{"formula": "IGZO", "sg": "P2/m, monoclinic", "case": "(Sn_Ga + V_Ga) complex, Ga and Zn ordered in rows, charge -1, spin 1/2, about C1 symmetry, nucleus: O with 2 Ga at 1.88 to 2.21 Å and 2 Zn at 1.98 to 1.99 Å, 2.55 Å from the atom with the most spin", "xc": "PBEsol on HSE06 geometries", "remark": "this charge is never the stable one; the sign means little, as η is near 1", "eQV_zz/h at the ¹⁷O nucleus [MHz]": -2.90}
{"formula": "purple plague", "sg": "Fm-3m, cubic", "case": "(100)-oriented surface, fluorite-type structure, 18.0 Å slab, relaxed in the 1×1 cell, cut between atomic planes 1.50 Å apart, with Al outermost on one side and Au on the other, on the side cut with Au outermost, for the Al atom 1.31 Å below the outermost atom", "xc": "DFT (r2SCAN)", "outward displacement from the ideal bulk position [Å]": -0.01, "in-plane displacement from the bulk position [Å]": 0.00, "partial charge from Bader analysis [e]": 1.81, "minimum Al-Au distance [Å]": 2.494}
{"formula": "otherwise H-covered 4H-SiC(000-1)", "case": "reaction SiH3CH3(g) → SiH2CH3* + H* (dissociative adsorption) at two neighbouring top atoms (bare C and bare C), 0.98 nm² cell", "xc": "RPBE//r2SCAN+rVV10", "remark": "not checked against measurements", "E_ads of the unreacted molecule (negative = bound) [eV]": 0.16, "reaction energy with the separated reactants as the zero of energy, to the product [eV]": -3.46}
{"formula": "substitutional Al at a top-layer Si site of Co/Si-terminated CoSi(100)", "xc": "RPBE on rescaled rev-vdW-DF2 geometries", "remark": "the same calculation in rev-vdW-DF2 missed its lab check on pure metals; the clean slab may be magnetic", "Al-for-Si substitution energy vs. solid aluminum and silicon [eV]": 0.22}
{"formula": "α-cristobalite SiO2(101) with 4.9 single silanols per nm²", "case": "surface O atom (bonded to Si, and to Si of the adsorbate; 0.3 Å below the adsorbate-free surface's top heavy atom) beside the adsorbed product of the step O-SiMe3* + O3 → O-SiMe2(OOOMe)* (earlier: SiMe3(NMe2) binds at O-H and loses NMe2 as HNMe2), coverage 0.61 per nm²", "xc": "r2SCAN+rVV10", "remark": "the product may have lower forms", "O-Si bond distance [Å]": 1.62, "O(surface)-Si(adsorbate) bond distance [Å]": 1.64}
{"formula": "bare TiN(100)", "case": "reaction [C6H4N3]* + Ru(EtCp)2 → EtCp* + [C6H4N3]Ru(EtCp)* (Ru(EtCp)2 = bis(ethylcyclopentadienyl)ruthenium) at a full inhibitor layer of benzotriazole (bound by benzotriazole → C6H4N3* + ½ H2; 5.0 per nm²), 1.78 nm² cell, gas at 10 Pa", "xc": "transition-state theory on rev-vdW-DF2//r2SCAN+rVV10", "remark": "not checked against measurements; a surface atom is drawn up, over an unknown barrier; from a constrained structure, not a true saddle; its electronic state is in doubt; the final products' energy is unknown; with estimated vibrations", "log10 of the site-normalized net reaction rate in s⁻¹ at 150 °C, with competing channels neglected": -148.5, "log10 of the site-normalized net reaction rate in s⁻¹ at 250 °C, with competing channels neglected": -120.3, "log10 of the site-normalized net reaction rate in s⁻¹ at 350 °C, with competing channels neglected": -101.1}
{"formula": "Al(C2H5)F* → Al(C2H5)* + F* on the Al-terminated Al3Ti(110) surface", "xc": "harmonic transition-state theory on optB88-vdW//rev-vdW-DF2", "remark": "the same calculation in rev-vdW-DF2 missed its lab check on barriers", "200 °C forward rate constant, log10(k/s⁻¹)": 7.5, "300 °C forward rate constant, log10(k/s⁻¹)": 8.5, "400 °C forward rate constant, log10(k/s⁻¹)": 9.2, "log10 of the reverse rate constant in s⁻¹ at 300 °C, per site at unit coverages": 11.9}
{"formula": "Al(iPr-amd)Cl adsorbed on Al/Co-terminated CoAl(110)", "case": "iPr-amd: N,N'-diisopropylacetamidinate", "xc": "RPBE//rev-vdW-DF2", "remark": "the same calculation in rev-vdW-DF2 missed its lab check; the program warned about an electronic state", "reaction energy of formation from solid aluminum and the gases CH4, NH3, HCl and H2 [eV]": 5.52}